An O atom (bonded to 3 In and 1 Zn; 2.53 Å from the defect) at interstitial H (charge -1; as a hydroxyl; nearest metals Zn at 2.4 Å, In at 2.6 Å, Ga at 2.6 Å, In at 2.7 Å and In at 2.9 Å) in amorphous InGaZnO_x (In/Ga/Zn molar ratio 3/1/1) was studied in LAK on r2SCAN geometries (remark: such values missed their lab check; a learned potential made the glass; metals trap two of the electrons, and in HSE06 such forms are almost never as stable as charge +1; includes a lasting rearrangement of the glass), where its quadrupole coupling C_Q of ¹⁷O equals -2.10 MHz.